| compound | space group | theory | result |
|---|---|---|---|
| Cl₅K₃Pd | P4/mbm | r²SCAN+rVV10 | shortest Pd–Cl bond length 2.30 Å; shortest K–Cl bond length 3.05 Å |
| AuBaBi | P6₃/mmc | r²SCAN+rVV10 | formation energy -0.92 eV per atom |
| MgNi₄Zn₅ | P4/mmm | DFT-r2SCAN | formation energy -0.20 eV per atom |
| YCoAl4 | Cmcm | DFT-r2SCAN | principal EFG component V_zz at the Y site 5.46 ×10²¹ V/m²; asymmetry parameter η of the Y EFG tensor 0.19; principal EFG component V_zz at the Co site 2.44 ×10²¹ V/m²; asymmetry parameter η of the Co EFG tensor 0.04; modulus of the cobalt nuclear quadrupole coupling e²Qq/h 24.8 MHz; maximum cobalt nuclear quadrupole resonance (NQR) frequency 5.30 MHz |
| GeLa₂Pd₆ | C2/m | DFT-r2SCAN | modulus of the germanium nuclear quadrupole coupling e²Qq/h 31.3 MHz; maximum germanium nuclear quadrupole resonance (NQR) frequency 5.13 MHz |
| Ga₂S₂Te | Cc | r²SCAN+rVV10 | formation energy -0.63 eV per atom |
| FePRu | P4/nmm | DFT-r2SCAN | mean local plus induced spin moment per Fe atom 2.97 μB |
| Bi₂O₇Pb₂ | Cm | r²SCAN shifted to the HSE06 gap | refractive index extrapolated to infinite wavelength 2.47; high-frequency dielectric constant 6.09; real refractive index (589 nm) 2.71; optical anisotropy Δn in the long-wavelength limit 0.074; optical birefringence at 589 nm 0.069; direct absorption edge (α = 1 μm⁻¹) 2.03 eV |
| BBi₃Zr₅ | P6₃/mcm | DFT-r2SCAN | formation energy -0.59 eV per atom |
| Ag₅Sc₆Sn | Immm | DFT-r2SCAN | formation energy -0.35 eV per atom |
| Br₂ClK₅O | Immm | r²SCAN+rVV10 | conduction-band density-of-states effective mass 0.44 mₑ; effective density of states in the conduction band at 300 K 7.2e+18 cm⁻³; energy offset of the second conduction band from the first 1.83 eV; m_h* 1.8 mₑ; valence band DOS mass 7.0 mₑ; effective density of states for holes at T = 300 K 4.6e+20 cm⁻³ |
| NaMnO₂ (sodium manganese(III) oxide) | Pmmn | r²SCAN+U | elastic modulus c44 58.5 GPa; elastic modulus c55 80.8 GPa; elastic modulus c66 54.2 GPa |